Task: estimate the LDA result for CuAu-ordered GaAlAs2 in P-4m2.
Answer: volume 22 Å³/atom

Q: What does MACE-MPA-0 (machine-learned potential) give for InGaPAs in C2 (C2 order)?
A: The volume is 25 Å³/atom.

Q: What does PET-OMat-S (machine-learned potential) give for Co2NiCu2 intermetallic in P3m1?
A: The volume is 11 Å³/atom.

Task: estimate the PBE result for Ti4Cr2CN in P-3m1.
Answer: volume 13 Å³/atom